Q: What does ωB97M-V with measured sublimation enthalpies give for the reaction 3 MoO2I2(g) → Mo(s) + 2 MoOI3(g) + 2 O2(g) (remark: this method missed its lab check)?
A: The reaction enthalpy at 298 K is 7.72 eV.